Calculated properties

1. SrZnO<sub>2</sub> (space group Cmcm): r2SCAN lattice constant a 3.346 Å, unit cell dimension b 11.39 Å, c 5.782 Å, density 5.576 g cm⁻³, nearest-neighbor distance averaged over all atoms 2.119 Å
2. Y5CSe4 (space group I4/m): HSE06 (remark: doubtful: it includes the strain energy of another functional's geometry) formation energy from the elements -1.75 eV per atom
3. VPt (space group P4/nmm), cell parameters taken from VNi: HSE06 density of electronic states g(E) within roughly 0.2 eV on either side of the Fermi level 0.401 states/eV per atom, mean Fermi velocity ⟨v<sub>F</sub>⟩ 6.202 10⁵ m/s
4. Hg4SSeTe2 (space group P1): WC (remark: doubtful: it includes the strain energy of another functional's geometry) formation energy from the elements -0.21 eV per atom